DFT results

rev-vdW-DF2 run on Me2S2 adsorbed on bare Cu(111), molecular adsorption, coverage 1.14 nm⁻² (remark: at best metastable, as a reacted form is lower in r2SCAN+rVV10) finished: shortest bond from adsorbate S to surface Cu = 2.34 Å
r²SCAN+rVV10 run on PhSH adsorbed on bare Cu2O(111), molecular adsorption, coverage 0.81 nm⁻² finished: shortest bond from adsorbate S to surface Cu = 2.17 Å, largest change in S-C bond length on adsorption = 0.027 Å, largest change in S-H bond length on adsorption = 0.010 Å